{"formula": "tetragonal Al2 Fe1 Ir2 Mn1 Ta2", "sg": "P-4m2", "xc": "r²SCAN", "lowest optical phonon at the zone centre (negative if imaginary) [cm⁻¹]": 117.4}
{"formula": "orthorhombic O6 S1 W1", "sg": "Cmmm", "xc": "MACE-MPA-0 (machine-learned potential)", "lowest optical phonon at the zone centre (negative if imaginary) [cm⁻¹]": -479.9}
{"formula": "monoclinic Hg1 Se1 Te4 Zn4", "sg": "Cm", "xc": "Stillinger-Weber (force field)", "lowest optical phonon at the zone centre (negative if imaginary) [cm⁻¹]": 41.60}
{"formula": "ZrNiPdSi2", "sg": "I-4m2", "xc": "PBEsol", "lowest optical phonon at the zone centre (negative if imaginary) [cm⁻¹]": 114.9}